Computed values

When Pb₄SeS₂Te in C2/m is calculated with r²SCAN, the highest phonon frequency at q = 0 for the cell used in the calculation is 183.1 cm-1 and the ΔH_mix relative to Pb₄S₃Te (C2/m) and Pb₄Se₃Te (C2/m) is -1.844 meV per atom.
When NaBaZr₂O₆ in P4/mmm (on the lattice of NaBaNb2O6) is calculated with PBEsol, the calculated Eg is 0.0 eV.